Computed values

* tetragonal Tm2Pd2In [P4/mbm, no. 127]: r²SCAN formation energy -0.96 eV per atom
* monoclinic SrCaCu(PO4)2 [Cm, no. 8]: r2SCAN+U formation energy -2.76 eV per atom
* trigonal Ag3AsO4 [P-3m1, no. 164]: r²SCAN formation energy -0.74 eV per atom [experiment: Ag3AsO4 (P-43n): formation enthalpy -634.29 kJ/mol, or -0.82175 eV/atom (298.15 K)]
* tetragonal Ba2Zn [I4/mmm, no. 139]: optB86b-vdW formation energy -0.17 eV per atom
* tetragonal CaIn2SnN4 [I-42m, no. 121]: r²SCAN formation energy -0.30 eV per atom
* CaCr4C4 [I4/m]: r²SCAN formation energy -0.07 eV per atom
* monoclinic Rb2HgSnS4 [C2, no. 5]: r2SCAN+rVV10 formation energy -0.90 eV per atom
* RhSi [Pnma]: r²SCAN formation energy -0.84 eV per atom [experiment: RhSi (P213): formation enthalpy -122.17 kJ/mol]
* Cd4TeSe2S [I-42m]: r2SCAN+rVV10 formation energy -0.68 eV per atom
* rhombohedral Co2Ni6Cu3 [R-3m, no. 166]: r²SCAN formation energy 0.02 eV per atom
* tetragonal NaZn2GaSe4 [I-42m, no. 121]: r2SCAN+rVV10 formation energy -0.86 eV per atom
* Sc6AsTe2 [P-62m], no spin: r²SCAN formation energy -1.00 eV per atom